Computed values

With ωB97X-D3(BJ), we obtain for the product complex of the gas-phase protolysis Ni(EtCp)2 + HCl → Ni(EtCp)Cl + EtCpH (triplet; EtCpH: 1-ethylcyclopentadiene) a scissile Ni–C bond distance of 2.45 Å, a nickel-carbon bond order from Mayer analysis for the bond that the reaction breaks of 0.44, a scissile H–Cl bond distance of 4.96 Å, a hydrogen-chlorine bond order from Mayer analysis for the bond that the reaction breaks of 0.00, a Ni–Cl distance (bond formed in the reaction) of 2.19 Å and a Mayer bond order for the nickel–chlorine bond established in the course of the reaction of 0.85.
Calculations on the reactant complex of the gas-phase protolysis Ni(EtCp)2 + HCOOH → Ni(EtCp)(HCOO) + EtCpH (triplet; EtCpH: 1-ethylcyclopentadiene) with ωB97X-D3(BJ) yield a scissile Ni–C bond distance of 2.19 Å, a nickel-carbon bond order from Mayer analysis for the bond that the reaction breaks of 1.77, a scissile H–O bond distance of 0.98 Å, a hydrogen-oxygen bond order from Mayer analysis for the bond that the reaction breaks of 0.92, a Ni–O distance (bond formed in the reaction) of 4.99 Å and a Mayer bond order for the nickel–oxygen bond established in the course of the reaction of 0.00.
Calculations on the transition state of the gas-phase ligand exchange Ni(CH2CHCH2)Cp + SiH(CH3)3 → NiHCp + Si(CH2CHCH2)(CH3)3 (S = 0 pathway) with ωB97X-D3(BJ) yield a r_Ni–C (breaking bond) of 2.05 Å, a Mayer bond order (MBO) of the Ni–C bond being broken of 0.44, a r_Si–H (breaking bond) of 2.32 Å, a Mayer bond order (MBO) of the Si–H bond being broken of 0.16, a r_Ni–H (forming bond) of 1.44 Å and a Mayer bond order (MBO) of the Ni–H bond being formed of 0.80.